First-principles data

AlCoO3 [R-3, no. 148], (10-11) surface plane, 7.9 Å thick film; SCAN; ionization potential: 6.46 eV